First-principles data

1. rock-salt zinc monoxide: HSE06 hybrid DFT calculated band gap 2.74 eV [experiment: ZnO (phase not stated): band gap 3.37 eV (bulk literature value)]
2. H4 La2 Mg1 O2 (I4/mmm): r2SCAN meta-GGA calculated least direct gap 1.97 eV